{"compound": "reaction Ru(cymene)(chd)* + O* → Ru(cyclo[CH2CHCHCHCHCH])(cymene)* + OH* on Ru(0001)", "system": "chd: 1,3-cyclohexadiene, cymene: p-cymene", "method": "RPBE//rev-vdW-DF2", "reaction barrier referenced to the separately adsorbed reactants [eV]": 1.14}
{"compound": "reaction Mo(N(CH3)2)4* + O* → Mo(CH3NCH2)(N(CH3)2)3* + OH* on Mo(110)", "method": "rev-vdW-DF2", "remark": "this method missed its lab check", "reaction barrier referenced to the separately adsorbed reactants [eV]": 1.25}